{"formula": "bare AlN(10-10)", "case": "ordered monolayer of the alcohol C10H5F17O (R-OH → RO* + H*, R = 1H,1H,2H,2H-perfluorodecyl, H* on a surface anion), 2.59 molecules per nm², 2 per cell", "xc": "optB88-vdW on rev-vdW-DF2 geometries", "remark": "not checked against measurements", "monolayer formation energy per molecule from the uncoated substrate and the vapor (negative values favorable) [eV]": -4.48}
{"formula": "bare Ag(111)", "case": "ordered monolayer of the carboxylic acid C12H24O3 (R-COOH → RCOO* + ½ H2, R = 11-hydroxyundecyl), 5.56 molecules per nm², 2 per cell", "xc": "optB88-vdW on rev-vdW-DF2 geometries", "remark": "not checked against measurements", "monolayer formation energy per molecule from the uncoated substrate and the vapor (negative values favorable) [eV]": -1.81}